According to r2SCAN+rVV10, Na₂Ca₃Br₈ (C2/m, No. 12) has an average phonon frequency of the Na atoms of 142 cm⁻¹, an average phonon frequency of the Ca atoms of 180 cm⁻¹ and an average phonon frequency of the Br atoms of 91 cm⁻¹. According to r2SCAN+U, CrSnO4 (C2/m) has an average phonon frequency of the Cr atoms of 315 cm⁻¹, an average phonon frequency of the Sn atoms of 209 cm⁻¹ and an average phonon frequency of the O atoms of 467 cm⁻¹. According to r2SCAN+rVV10 and PBEsol+U, nickel phosphorus triselenide (C2/m, No. 12) has an electronic part of the relative permittivity (ε_el) of 10.6, an ionic dielectric constant ε_ion of 1.13, a real part of the refractive index of 3.26, a Δn of 1.193, a below-bandgap Fresnel reflectance of 0.282 and an electronic polarizability volume of 19.6 Å³ per formula unit. At the DFT-r2SCAN level, BaSnO₂ (P2₁/c, No. 14) shows an rms atomic displacement of barium per Cartesian direction at 298 K of 0.109 Å, an rms atomic displacement of tin per Cartesian direction at 298 K of 0.099 Å and an rms atomic displacement of oxygen per Cartesian direction at 298 K of 0.129 Å. According to HSE06 with spin–orbit coupling, electrons in MgSnN2 (I-42d) has a 600 K Seebeck coefficient when doped to 1e+18 carriers per cubic centimeter of -372 uV/K, a 600 K Seebeck coefficient when doped to 1e+19 carriers per cubic centimeter of -186 uV/K and a 600 K Seebeck coefficient when doped to 1e+20 carriers per cubic centimeter of -59 uV/K. According to r2SCAN+rVV10, Ba2YS3 (C2/m) (at 300 K) has a third-order force as a percentage of the second-order force for classical thermal displacements of 18, a percent 4-phonon contribution to τ⁻¹ of heat-carrying phonons of 7 and a percentage contribution of tunneling to thermal conductivity of 2. At the r2SCAN with spin–orbit coupling level, holes in MgCd4Te5 (I-4m2) shows a 600 K Seebeck coefficient when doped to 1e+18 carriers per cubic centimeter of 573 uV/K, a 600 K Seebeck coefficient when doped to 1e+19 carriers per cubic centimeter of 376 uV/K, a 600 K Seebeck coefficient when doped to 1e+20 carriers per cubic centimeter of 188 uV/K and a 600 K Seebeck coefficient when doped to 1e+21 carriers per cubic centimeter of 62 uV/K. According to DFT-r2SCAN, Sr₂CuO₂Br (R3̄m, No. 166) (at 300 K) has a lattice thermal conductivity κ_L of an individual 100 nm crystallite along the a axis of 4.2 W/mK, a lattice thermal conductivity along the b axis within a single 100 nm grain of 4.2 W/mK and an intragrain lattice thermal conductivity along c for a grain size of 100 nm of 3.5 W/mK. According to DFT-r2SCAN, Ca3Ga3NbSi2O14 (P321) has a Frohlich constant for electrons of 6.85 and a mean longitudinal optical phonon energy of 49 meV. According to DFT-r2SCAN, YIn(BO₃)₂ (R3̄, No. 148) (remark: without LO-TO splitting) has a top zone-centre optical mode of 1237 cm⁻¹. According to DFT-r2SCAN, Ca6Sn2ON (Fm-3m) has a dimensionless electron–phonon coupling (EPC) strength λ of 0.22, a relative contribution of the three lowest phonon branches to λ of 24 %, a superconducting critical temperature T_c of 0.00 K, a superconducting Tc from anisotropic theory of 0.00 K, an electronic specific heat coefficient γ including electron-phonon enhancement of 13 mJ/(K² mol of formula units) and a total DOS at the Fermi level (both spins) of 0.47 per eV per atom. At the r2SCAN+rVV10 level, Rb₂PbTh₂Te₆ (C2/m, No. 12) (at 300 K) shows a phonon frequency below which 50% of the heat is carried of 24 cm⁻¹ and a phonon frequency below which 90% of the heat is carried of 58 cm⁻¹. At the r2SCAN with spin–orbit coupling level, n-type conduction in cesium iodate (R3m, No. 160) shows a maximum power factor per unit relaxation time (PF/τ) at 300 K of 3.5 ×10¹⁰ W/(m K² s), a maximum power factor per unit relaxation time (PF/τ) at 600 K of 13 ×10¹⁰ W/(m K² s) and a maximum power factor per unit relaxation time (PF/τ) at 900 K of 28 ×10¹⁰ W/(m K² s). According to DFT-r2SCAN, YCu₃(OH)₆Cl₃ (P3̄m1, No. 164) has a specific heat at constant volume at 298 K of 0.629 J/(g K). According to DFT-r2SCAN, antifluorite beryllium carbide (at 600 K) has a third-order force as a percentage of the second-order force for classical thermal displacements of 18, a percent 4-phonon contribution to τ⁻¹ of heat-carrying phonons of 20 and a percentage contribution of tunneling to thermal conductivity of 2. According to r2SCAN with spin–orbit coupling, hole transport in ordered Hg₀.₅Cd₀.₅Se (Cm, No. 8) (remark: The undoped crystal's own electrons and holes change the coefficient by 10 μV/K or more up to 10¹⁹ per cm³ at 300 K, up to 10¹⁹ at 600 K and up to 10²⁰ at 900 K, and the second set's often at heavier doping and lower temperature too. Those values, of which some even have their sign reversed, hang on the gap, and on giving electrons and holes the same relaxation time. r2SCAN usually makes a gap too narrow. HSE06 gives these bands a gap of 0.54 eV) has a 600 K Seebeck coefficient when doped to 1e+18 carriers per cubic centimeter of -80 uV/K, a 600 K Seebeck coefficient when doped to 1e+19 carriers per cubic centimeter of 162 uV/K, a 600 K Seebeck coefficient when doped to 1e+20 carriers per cubic centimeter of 216 uV/K and a 600 K Seebeck coefficient when doped to 1e+21 carriers per cubic centimeter of 92 uV/K. At the DFT-r2SCAN level, CuAuAl₂O₄ (P6̄m2, No. 187) shows an ordinary refractive index of 2.715 and a refractive index for light polarized along the c axis of 2.192. At the DFT-r2SCAN level, In₂O(PO₄) (P1̄, No. 2) (at 600 K) shows a lattice thermal conductivity κ_L in the a direction of 2.1 W/mK, a b-axis lattice thermal conductivity of 2.4 W/mK and a phonon thermal conductivity parallel to c of 1.7 W/mK. According to DFT-r2SCAN, CsK2Sc(PO4)2 (P-3m1) has an rms atomic displacement of cesium per Cartesian direction at 0 K of 0.044 Å, an rms atomic displacement of potassium per Cartesian direction at 0 K of 0.061 Å, an rms atomic displacement of scandium per Cartesian direction at 0 K of 0.041 Å, an rms atomic displacement of phosphorus per Cartesian direction at 0 K of 0.040 Å and an rms atomic displacement of oxygen per Cartesian direction at 0 K of 0.065 Å. According to DFT-r2SCAN, silver(I) phosphate (Pmn2₁, No. 31) has a highest LO frequency of the IR-active modes of 1049 cm⁻¹. At the DFT-r2SCAN level, BaZnOSe (P3m1, No. 156) shows an rms atomic displacement of barium per Cartesian direction at 0 K of 0.042 Å, an rms atomic displacement of zinc per Cartesian direction at 0 K of 0.049 Å, an rms atomic displacement of oxygen per Cartesian direction at 0 K of 0.062 Å and an rms atomic displacement of selenium per Cartesian direction at 0 K of 0.045 Å. According to DFT-r2SCAN, the Te 3d core level of PtAuTe3 (P21/m) (reference: NiTe2, in space group 164) has a Fermi-level-referenced binding energy (BE) of 572.58 eV, a XPS binding energy shift of -0.04 eV, an initial-state BE shift of -0.19 eV and a core-hole screening contribution to the binding energy shift of 0.15 eV. According to DFT-r2SCAN, double perovskite strontium yttrium ruthenate (at 600 K) has a 50% thermal conductivity accumulation frequency at 100 nm grain size of 66 cm⁻¹ and a 90% thermal conductivity accumulation frequency at 100 nm grain size of 226 cm⁻¹. At the DFT-r2SCAN level, Pd₆Sn₂As (P6̄2m, No. 189) shows an electrical resistivity at 300 K of 16.0 μΩ-cm. According to DFT-r2SCAN, orthorhombic Ba2SiO4 (Pnma) (at 300 K) has a third-order force as a percentage of the second-order force for classical thermal displacements of 15, a percent 4-phonon contribution to τ⁻¹ of heat-carrying phonons of 20 and a percentage contribution of tunneling to thermal conductivity of 29. At the PBEsol with spin–orbit coupling level, ThSi (Pnma) shows a resistivity temperature coefficient α at 300 K of 0.37 % per K, an electrical resistivity at 77 K of 11 μΩ-cm, an electrical resistivity ρ at 300 K of a 8 nm wire oriented along the most favourable of the three axes of 86 μΩ-cm, a current-weighted MFP at 300 K of 3.7 nm, a Drude relaxation time at 300 K of 11 fs and a κ_e (Wiedemann–Franz, 300 K) of 9.8 W/mK. At the DFT-r2SCAN level, BaSrLaBiO₆ (Pc, No. 7) (at 300 K) shows a lattice thermal conductivity κ_L in the a direction of 1.2 W/mK, a b-axis lattice thermal conductivity of 1.3 W/mK and a phonon thermal conductivity parallel to c of 1.2 W/mK. At the r2SCAN+rVV10 level, Ba₂S₃ (I4₁md, No. 109) shows an rms atomic displacement of barium per Cartesian direction at 298 K of 0.122 Å and an rms atomic displacement of sulfur per Cartesian direction at 298 K of 0.133 Å. According to DFT-HSE06, Pr₃Si₂O₈Cl (C2/c, No. 15) has an electronic part of the relative permittivity (ε_el) of 3.37, a real part of the refractive index of 1.84, a Δn of 0.033, a below-bandgap Fresnel reflectance of 0.087 and an electronic polarizability volume of 21.3 Å³ per formula unit. At the DFT-r2SCAN level, scandium arsenate (Cmcm, No. 63) (at 300 K) shows a median mean free path Λ of thermal energy carriers of 32 nm, a median group velocity of heat-carrying phonons of 3.2 km/s and a median lifetime of the phonons responsible for heat conduction of 9.2 ps. According to DFT-r2SCAN, 21H-SiC (P3m1) has an ordinary refractive index of 2.559 and a refractive index for light polarized along the c axis of 2.591. Measurements on SiC (6H, P63mc) find a refractive index of 2.69 (at 589 nm, along c). Measurements on SiC (phase not stated) find a refractive index of 2.76 (at 400 nm, in the basal plane). According to DFT-r2SCAN, NaBa₄CuO₄(CO₃)₂ (I4̄2m, No. 121) has an electronic part of the relative permittivity (ε_el) of 3.50, an ionic dielectric constant ε_ion of 9.00, a real part of the refractive index of 1.87, a Δn of 0.068, a below-bandgap Fresnel reflectance of 0.092 and an electronic polarizability volume of 28.4 Å³ per formula unit.